Calculated properties

With r2SCAN with HSE06 band edges, we obtain for Al on Mg's site in MgF2 [Pbcn] (in the growth that favours it most) (remark: further charges may be stable) a formation energy for EF in the middle of the band gap of -1.50 eV.